Compound & Symmetry & Case & Method & E_f [eV/atom] & expt. \\
\hline
Be4ErIr & F-43m, No. 216 & - & r2SCAN & -0.47 & - \\
Al2Cu2Pt3 & I4/mmm, No. 139 & - & PBEsol & -0.65 & - \\
Ga12MgO19 & R-3, No. 148 & - & r2SCAN & -2.14 & - \\
Pt3TiO8 & P-1 & - & r2SCAN+U & -1.30 & - \\
Al2CuNaTe4 & I-4, No. 82 & - & r2SCAN & -0.58 & - \\
N3Ti3Zr & Cm, No. 8 & - & PBEsol & -1.73 & - \\
Ba2Na3NbP4 & P-3m1, No. 164 & - & HSE06 & -0.79 & - \\
GeSi2S6 & Fdd2 & - & r2SCAN+rVV10 & -0.63 & - \\
Mg2NbO2F3 & Pmn21 & - & r2SCAN & -3.35 & - \\
dimercury sulfate & P2/c, No. 13 & - & r2SCAN+rVV10 & -1.08 & formation enthalpy -175 kcal/mol (298 K) \\
Cu4S24Ti11 & R-3, No. 148 & - & HSE06 & -1.25 & - \\
TlCu3S2 & Pbcn & - & r2SCAN & -0.26 & TlCu3S2 (C2/m): formation enthalpy -145.8 kJ/mol (298 K, EMF) \\
CoNi4Zn2Si8 & C2/m & no spin & r2SCAN & -0.33 & - \\
PtSnS4 & P2/m & - & HSE06+D3 & -0.48 & - \\
MgGa2GeP4 & I-42m & - & HSE06 & -0.44 & - \\
Ta8W & P-31m, No. 162 & - & r2SCAN & -0.02 & - \\
AlB6O18Sr6Y & R-3, No. 148 & - & r2SCAN & -3.15 & - \\
Ga4N12P3SbSi3 & P-43n, No. 218 & - & r2SCAN & -0.84 & - \\
TlGdTi2O6 & Pmn21 & - & r2SCAN & -2.96 & - \\
Hg2NbSbO6 & C2 & - & HSE06 & -1.50 & - \\
AgCa6In2 & P42/mnm, No. 136 & - & r2SCAN & -0.39 & - \\
Ca2Se3TeY2 & R-3m, No. 166 & - & r2SCAN & -2.04 & - \\
Ga4Ge12K4Si7 & P-43n, No. 218 & - & r2SCAN & -0.15 & - \\
ScMgB4 & P6/mmm & - & r2SCAN & -0.54 & - \\